Au₃BaSi (space group R3m) by r2SCAN+SOC => electronic DOS in a window of about ±0.2 eV centered on the Fermi energy 0.311 states/eV per atom
MoTa₃Si₂ (space group Fmm2) by vdW-DF3-opt2 => electronic DOS in a window of about ±0.2 eV centered on the Fermi energy 0.792 states/eV per atom